Calculated properties

Crystal, Case, Functional, Remark, Initial-state contribution to the Si 2p core-level shift relative to the mean line position inside the defect-free Si [eV], Screening contribution to the Si 2p binding-energy shift with respect to the average inside the silicon without the defect [eV]
Si(110)–SiO₂ interface, Si atom (bonded to 4 Si at 2.33 to 2.38 Å; 3.8 Å from the defect's centre; 8.5 Å into the Si from the interface) at a Si vacancy (charge -1; spin moment 1 μB; 6.7 Å into the Si from the interface) in a stack, PBEsol ΔSCF on HSE06 geometries, atoms' shifts narrowly missed their lab check; one small model of the interface; the frozen core made Si's shifts 12% too large in test molecules, -0.36, -0.04